Q: What does r2SCAN+U give for PuCm₂O₆ (P3̄m1)?
A: The plutonium 6d occupation number per atom is 1.4, the plutonium 6d band centre (filled states only, Fermi level at zero) is -4.22 eV, the plutonium 5f occupation number per atom is 4.7, the plutonium 5f band centre (filled states only, Fermi level at zero) is -2.06 eV, the Cm 6d orbital occupancy per atom is 1.2 and the centre of gravity of the filled curium 6d states with respect to the Fermi energy is -3.62 eV.

Q: What does r²SCAN give for GaPt₈La₃ (R3m)?
A: The gallium 4s occupation number per atom is 1.4, the gallium 4s band centre (filled states only, Fermi level at zero) is -5.97 eV, the gallium 4p occupation number per atom is 1.9 and the gallium 4p band centre (filled states only, Fermi level at zero) is -3.40 eV.

Task: estimate the r²SCAN result for Sc2CoPdGa4 (Amm2).
Answer: scandium 3d occupation number per atom 1.8, scandium 3d band centre (filled states only, Fermi level at zero) -1.95 eV, cobalt 3d occupation number per atom 7.9, cobalt 3d band centre (filled states only, Fermi level at zero) -1.64 eV, palladium 4d occupation number per atom 9.2 and palladium 4d band centre (filled states only, Fermi level at zero) -3.96 eV

Task: estimate the r²SCAN result for Sn₄AlZn₃Ba₂ (P4̄m2).
Answer: barium 5p occupation number per atom 6.0, barium 5p band centre (filled states only, Fermi level at zero) -14.16 eV, zinc 3d occupation number per atom 10, zinc 3d band centre (filled states only, Fermi level at zero) -7.75 eV, aluminum 3p occupation number per atom 2.2 and aluminum 3p band centre (filled states only, Fermi level at zero) -4.10 eV

Q: What does r2SCAN+U give for KCu(HSeO3)2Br (P2/c)?
A: The selenium 4p occupation number per atom is 2.1, the Se 4p-band center vs. VBM (occupied states) is -5.25 eV, the bromine 4p occupation number per atom is 5.7, the Br 4p-band center vs. VBM (occupied states) is -0.67 eV, the oxygen 2p occupation number per atom is 4.8 and the O 2p-band center vs. VBM (occupied states) is -3.46 eV.

Task: estimate the r2SCAN+U result for PuRb₂F₇ (C2/c).
Answer: rubidium 4p occupation number per atom 6.0, Rb 4p-band center vs. VBM (occupied states) -6.87 eV, plutonium 6d occupation number per atom 1.2, Pu 6d-band center vs. VBM (occupied states) -2.96 eV, plutonium 5f occupation number per atom 4.3 and Pu 5f-band center vs. VBM (occupied states) -1.56 eV

Task: estimate the r²SCAN result for Al₅Au₃Ba₂ (Ibam).
Answer: barium 5p occupation number per atom 6.0, barium 5p band centre (filled states only, Fermi level at zero) -13.24 eV, gold 5d occupation number per atom 9.6, gold 5d band centre (filled states only, Fermi level at zero) -5.15 eV, aluminum 3p occupation number per atom 2.5 and aluminum 3p band centre (filled states only, Fermi level at zero) -2.76 eV

Q: What does r²SCAN give for Ni₈LaCaC₂ (P6/mmm)?
A: The carbon 2p occupation number per atom is 3.6 and the carbon 2p band centre (filled states only, Fermi level at zero) is -5.65 eV.

Task: estimate the r²SCAN result for Ni₄Sc₃As₄ (Pm).
Answer: arsenic 4p occupation number per atom 4.0 and arsenic 4p band centre (filled states only, Fermi level at zero) -3.96 eV

Task: estimate the r²SCAN result for PbTlBa₂ (P2₁/m).
Answer: lead 6s occupation number per atom 1.7, Pb 6s-band center vs. VBM (occupied states) -7.95 eV, lead 6p occupation number per atom 3.6 and Pb 6p-band center vs. VBM (occupied states) -1.01 eV

Task: estimate the r²SCAN result for Co₂HfSc (Fm3̄m).
Answer: scandium 3d occupation number per atom 2.0, scandium 3d band centre (filled states only, Fermi level at zero) -2.07 eV, hafnium 5d occupation number per atom 3.2, hafnium 5d band centre (filled states only, Fermi level at zero) -2.30 eV, cobalt 3d occupation number per atom 7.8 and cobalt 3d band centre (filled states only, Fermi level at zero) -2.06 eV

Task: estimate the r²SCAN result for RuO₂ (P4₂/mnm).
Answer: ruthenium 4d occupation number per atom 5.9, ruthenium 4d band centre (filled states only, Fermi level at zero) -3.27 eV, oxygen 2p occupation number per atom 4.8 and oxygen 2p band centre (filled states only, Fermi level at zero) -4.85 eV